Calculated properties

r2SCAN ΔSCF gives a W atom (bonded to 1 O at 2.16 Å and 8 W at 2.63 to 3.20 Å; 3.2 Å from the defect's centre; in the electrode's outer plane) at a W vacancy (in the electrode's outer plane) in a stack of amorphous SiO$_2$ sandwiched between W(110) electrodes with 1.8 additional O atoms/nm² (remark: atoms' shifts narrowly missed their lab check; one small model of the interface; the stack has a lower, rebuilt form) a W 4f7/2 XPS peak position in binding energy (E$_F$ = 0, calibrated to one measured peak) of 30.91 eV and a W 4f core-electron binding energy (CEBE) minus its mean inside the electrode without the defect of -0.20 eV. transition-state theory on r2SCAN+rVV10 predicts that a single Mo adatom at a B step (with a triangular microfacet) of Os(0001) (remark: this method missed its lab check on barriers; the prefactor is assumed, and may be tenfold off) has a rate constant k(25 °C) per path for descent of the step by the exchange mechanism of 2.1e-06 s⁻¹, a rate constant k(100 °C) per path for descent of the step by the exchange mechanism of 0.0095 s⁻¹, a rate constant k(250 °C) per path for descent of the step by the exchange mechanism of 140 s⁻¹ and a rate constant k(400 °C) per path for descent of the step by the exchange mechanism of 28000 s⁻¹. r2SCAN predicts that CoSi$_2$(111)/wurtzite AlN(000-1) coincidence interface with Si and N terminations respectively, Cu on a Si site (solute on an Si site 0.8 Å from the interface, one per 1.10 nm², 9:13 cell match, 13.9° rotation, AlN strain 0.7% and 0.7%) (remark: not checked against measurements; an idealized interface, with no sites tried inside the AlN) has a segregation energy relative to a substitutional site in bulk CoSi$_2$ (negative = favorable segregation) of -1.30 eV. r2SCAN on HSE06 geometries predicts that Cl on O's site next to Cl on O's site in alpha-Al2O3 in R-3c (charge +1, spin 1/2, about C1 symmetry, nucleus: O with 4 Al at 1.80 to 2.01 Å, 1.8 Å from the atom with the most spin) (remark: this charge is never the stable one; the sign means little, as η is near 1) has a ¹⁷O quadrupole coupling constant of -1.60 MHz. PBEsol on HSE06 geometries gives a C vacancy (charge +2; 5.6 Å into the 4H-SiC from the interface; nearest its centre are Si at 1.9 Å, Si at 2.0 Å and Si at 2.0 Å) in a stack of SiO2 on 4H-SiC(1-100) (remark: atoms' shifts narrowly missed their lab check; one small model of the interface) a Si 2p ΔBE due to the defect (initial state, single atom, r = 3.6 Å from the defect centre) of 0.71 eV. rev-vdW-DF2 predicts that the band of the Si-H stretch of SiH bonded to three Si (5 modes per cell) at the reacting site before the step Si-H* + Ir(acac)3 → Si-Ir(acac)2* + Hacac on (2×1)-reconstructed Si(100) surface with each dimer atom capped by a single H (1.2 nm² supercell) has a mean bond distance of the stretching bonds of 1.505 Å. LDA gives tetragonal (P42/nmc) Hf0.75Zr0.25O2 with Ga on 12.5% of the cation sites and compensating vacancies on 3.12% of the O sites (stress-free, one quasi-random Hf21Zr7Ga4O62 cell) (remark: not checked against measurements; the tetragonal cell is distorted, and is tetragonal only on average) a short lattice constant of the pseudocubic cell of 4.991 Å, an intermediate pseudocubic lattice constant of 5.032 Å and a largest pseudocubic lattice parameter of 5.069 Å. r2SCAN ΔSCF on r2SCAN+rVV10 geometries predicts that a surface In atom (bonded to 4 O, and to O of the adsorbate; 0.9 Å below the adsorbate-free surface's top heavy atom) beside adsorbed atomic O on pristine bixbyite-type In$_2$O$_3$(111) (adsorbed at an areal density of 0.56/nm²) (remark: its calibration, in a metal, may not carry over; a bond of the surface opens) has an E$_B$(In 3d5/2) (adsorbate-free surface E$_{vac}$ = 0, calibrated to one experimental line) of 449.08 eV. PBEsol gives Ta at a substitutional site complexed with a lattice vacancy (TaNi–VNi) in fcc Ni (ground-state configuration along the migration path) (remark: the same calculation in RPBE missed its lab check) an algebraically smallest eigenvalue of P$_{ij}$, the elastic dipole tensor (positive if the crystal expands) of 0.1 eV, a second-largest principal component of the elastic dipole tensor (positive if the defect expands the lattice) of 3.7 eV and a maximum eigenvalue of the elastic dipole tensor P$_{ij}$ (positive = expansive) of 4.7 eV. HSE06 on r2SCAN geometries predicts that an O atom (bonded to 4 In at 2.08 to 2.47 Å) in amorphous In-Zn-O with In:Zn = 5:1 (pristine, quenched model 6) (remark: such values missed their lab check; a learned potential made the glass) has a C_Q(¹⁷O) of -3.54 MHz. binary-encounter-Bethe (BEB) theory on G0W0 levels//ωB97X-D3(BJ) gives gaseous Ag(allyl) (name: (allyl)silver) (remark: not checked against measurements) a total electron impact ionisation cross-section at 50 eV of 14.2 Å², a total electron impact ionisation cross-section at 70 eV of 14.8 Å², a total electron impact ionisation cross-section at 100 eV of 14.5 Å², a total electron impact ionisation cross-section at 200 eV of 11.7 Å², a total electron impact ionisation cross-section at 500 eV of 7.00 Å² and a total electron impact ionisation cross-section at 1000 eV of 4.28 Å². r2SCAN on r2SCAN+rVV10 geometries predicts that intact adsorbed PH3 on bare Ge(100), with buckled dimers (p(2×2)) (coverage 0.78 per nm²) has a vacuum level with the adsorbate relative to that of the adsorbate-free surface of -0.64 eV.